Calculated properties

Task: estimate the PBEsol result for the (010) surface plane of TaNbW$_{6}$ (Imm2) (6.7 Å slab).
Answer: density of states within about 0.2 eV of the Fermi level 0.960 states/eV per atom

Task: estimate the HSE06 result for the (100) surface plane of PtNi$_{2}$ (C2/m) (15.4 Å slab) (remark: doubtful: the cells may be in different spin or electronic states, so their differences needn't come from the stated change).
Answer: density of states within about 0.2 eV of the Fermi level 0.231 states/eV per atom, spin polarisation near the Fermi level -10.21 % and largest spin moment on one atom 1.312 μB